With ωB97M-V//ωB97X-D3(BJ), we obtain for gaseous RuH2(PF3)3 (name: dihydridotris(trifluorophosphine)ruthenium) a Ru 4d share of the extra electron's orbital in the relaxed anion of 41 %, a P 3p share of the extra electron's orbital in the relaxed anion of 19 %, a P 3s share of the extra electron's orbital in the relaxed anion of 14 %, a F 2p share of the extra electron's orbital in the relaxed anion of 6 %, a Ru 5s share of the extra electron's orbital in the relaxed anion of 6 % and a H 1s share of the extra electron's orbital in the relaxed anion of 5 %. Calculations on gaseous Ru(allyl)I(CO)2 (name: (allyl)dicarbonyliodoruthenium) with ωB97M-V//ωB97X-D3(BJ) yield a Ru 4d share of the extra electron's orbital in the relaxed anion of 51 %, a I 5p share of the extra electron's orbital in the relaxed anion of 22 %, a C 2p share of the extra electron's orbital in the relaxed anion of 11 %, a Ru 5s share of the extra electron's orbital in the relaxed anion of 6 % and a root-mean-square radius of the extra electron's orbital in the relaxed anion of 2.0 Å. With ωB97M-V//ωB97X-D3(BJ), we obtain for gaseous RuF2(CO)2 (name: dicarbonyldifluororuthenium) a Ru 4d share of the extra electron's orbital in the relaxed anion of 69 %, a F 2p share of the extra electron's orbital in the relaxed anion of 17 %, a O 2p share of the extra electron's orbital in the relaxed anion of 7 %, a C 2p share of the extra electron's orbital in the relaxed anion of 6 % and a root-mean-square radius of the extra electron's orbital in the relaxed anion of 1.5 Å. With ωB97M-V//ωB97X-D3(BJ), we obtain for gaseous RuH(PF3)3 (name: hydridotris(trifluorophosphine)ruthenium) a Ru 4d share of the extra electron's orbital in the relaxed anion of 60 %, a P 3p share of the extra electron's orbital in the relaxed anion of 17 %, a P 3s share of the extra electron's orbital in the relaxed anion of 10 %, a F 2p share of the extra electron's orbital in the relaxed anion of 7 %, a share of the extra electron's orbital in the relaxed anion that lies outside the free atoms' occupied shells of 5 % and a root-mean-square radius of the extra electron's orbital in the relaxed anion of 1.7 Å. With ωB97M-V//ωB97X-D3(BJ), we obtain for gaseous RuF6 (name: ruthenium hexafluoride) a Ru 4d share of the extra electron's orbital in the relaxed anion of 51 %, a F 2p share of the extra electron's orbital in the relaxed anion of 46 % and a root-mean-square radius of the extra electron's orbital in the relaxed anion of 1.4 Å. Calculations on gaseous RuOBr3 (name: tribromooxoruthenium) with ωB97M-V//ωB97X-D3(BJ) yield a Ru 4d share of the extra electron's orbital in the relaxed anion of 60 %, a Br 4p share of the extra electron's orbital in the relaxed anion of 31 %, a O 2p share of the extra electron's orbital in the relaxed anion of 8 % and a root-mean-square radius of the extra electron's orbital in the relaxed anion of 1.8 Å. With ωB97M-V//ωB97X-D3(BJ), we obtain for gaseous RuOI2 (name: diiodooxoruthenium) a Ru 4d share of the extra electron's orbital in the relaxed anion of 64 %, a O 2p share of the extra electron's orbital in the relaxed anion of 26 %, a I 5p share of the extra electron's orbital in the relaxed anion of 6 % and a root-mean-square radius of the extra electron's orbital in the relaxed anion of 1.5 Å. With ωB97M-V//ωB97X-D3(BJ), we obtain for gaseous Ru(acac)2(CO)2 (name: bis(acetylacetonato)dicarbonylruthenium) a Ru 4d share of the extra electron's orbital in the relaxed anion of 66 %, a O 2p share of the extra electron's orbital in the relaxed anion of 15 %, a Ru 5s share of the extra electron's orbital in the relaxed anion of 6 %, a C 2p share of the extra electron's orbital in the relaxed anion of 5 % and a root-mean-square radius of the extra electron's orbital in the relaxed anion of 1.7 Å. With ωB97M-V//ωB97X-D3(BJ), we obtain for gaseous RuCl3(OH) (name: trichloro(hydroxo)ruthenium) a Ru 4d share of the extra electron's orbital in the relaxed anion of 81 %, a Ru 5s share of the extra electron's orbital in the relaxed anion of 10 %, a Cl 3p share of the extra electron's orbital in the relaxed anion of 6 % and a root-mean-square radius of the extra electron's orbital in the relaxed anion of 1.2 Å. With ωB97M-V//ωB97X-D3(BJ), we obtain for gaseous RuF4 (name: ruthenium tetrafluoride) a Ru 4d share of the extra electron's orbital in the relaxed anion of 77 %, a Ru 5s share of the extra electron's orbital in the relaxed anion of 14 %, a F 2p share of the extra electron's orbital in the relaxed anion of 7 % and a root-mean-square radius of the extra electron's orbital in the relaxed anion of 1.2 Å. Calculations on gaseous RuH3 (name: ruthenium trihydride) with ωB97M-V//ωB97X-D3(BJ) (remark: a ground state's spin is unsure) yield a Ru 4d share of the extra electron's orbital in the relaxed anion of 90 %, a Ru 5s share of the extra electron's orbital in the relaxed anion of 9 % and a root-mean-square radius of the extra electron's orbital in the relaxed anion of 1.3 Å. Calculations on gaseous RuI(CO)2 (name: dicarbonyliodoruthenium) with ωB97M-V//ωB97X-D3(BJ) yield a Ru 4d share of the extra electron's orbital in the relaxed anion of 79 %, a Ru 5s share of the extra electron's orbital in the relaxed anion of 17 % and a root-mean-square radius of the extra electron's orbital in the relaxed anion of 1.3 Å.